* Sn2RuTe2 (P21): r2SCAN+rVV10 mass per unit volume 7.51 g/cm^3, decomposition energy ΔEd (compound minus competing phases) 91 meV atom⁻¹, cohesion energy 3.94 eV/atom
* tetragonal LaMgPdGe2 (I-4m2): r²SCAN mass per unit volume 6.79 g/cm^3, decomposition energy ΔEd (compound minus competing phases) -32 meV atom⁻¹, cohesion energy 4.33 eV/atom, D(EF) 0.27 per eV per atom